We ran DFT-HSE06 on GaAl$_3$N$_4$ (gallium aluminum nitride) in R3m (temperature: 300, grain: 20) and found that its lattice thermal cond. κ$_{latt}$ ∥ c (T = 300 K, HSE06, Boltzmann eq.) is 75.22 W/(m·K).
We ran r2SCAN+rVV10 on Cd$_4$ZnTe$_5$ (cadmium zinc telluride) in R3m and found that its r2SCAN Boltzmann-transport lattice thermal conductivity κ$_l$ along the best-conducting direction at 300 K is 3.72 W/(m·K).
We ran r2SCAN+U on orthorhombic TlFeO2 in P212121 and found that its magnetization M is 0.00 μB per atom.
We ran DFT-r2SCAN on the (211) surface plane of LuTiTaO$_6$ (lutetium titanium tantalum oxide) in Pna2$_1$ and found that its surface energy γ is 1.40 J m⁻².
We ran HSE06+D3 on wurtzite CdS and found that its magnetization M is 0.00 μB per atom.
We ran DFT-r2SCAN on a (10$\bar{1}$1)-oriented ternary skutterudite Ge$_3$Ir$_2$Se$_3$ surface and found that its vacuum work function is 4.76 eV.
We ran r2SCAN+rVV10 on Cs$_2$AlRe(CN)$_6$ in Fm$\bar{3}$m and found that its crystal density is 3.85 g/cm^3, its E$_{compound}$ − E$_{competing}$ phases is -34 meV/atom and its cohesive energy is 5.98 eV atom⁻¹.
We ran DFT-r2SCAN on CsRu$_2$P$_2$ (cesium ruthenium phosphide) in I4/mmm and found that its signed spin polarisation of the current (majority +, minority −) is 0.00 %, its minimum plasma energy ħω_p over all directions is 1.18 eV, its max. eigenvalue of the ω$_p$ tensor is 3.74 eV, its ρλ is 23.5 10⁻¹⁶ Ω m², its best-axis resistivity scaling figure of merit ρ$_0$ × λ is 16.7 10⁻¹⁶ Ω m² and its resistivity scaling figure of merit ρ$_0$ × λ (worst axis) is 130.1 10⁻¹⁶ Ω m².
When the (150) surface of ScGe2 in Cmcm is calculated with DFT-r2SCAN, the surface energy γ is 1.11 J m⁻².
We ran DFT-r2SCAN on L12 Ni$_3$Pt in Pm$\bar{3}$m and found that its crystal density is 12.97 g/cm^3, its E$_{compound}$ − E$_{competing}$ phases is -10 meV/atom, its cohesive energy is 4.98 eV atom⁻¹ and its density of states at the Fermi level is 1.28 per eV per atom.
When ScBeSi in P-6m2 (spin-orbit: if heavy) is calculated with DFT-r2SCAN, the electrical resistivity of a square nanowire 8 nm wide at 300 K (r2SCAN, with any SOC correction) is 24.2 μΩ-cm.
We ran DFT-r2SCAN on CdZnGa3As3S2 in Cmc21 and found that its formation energy from the elements is -0.61 eV atom⁻¹.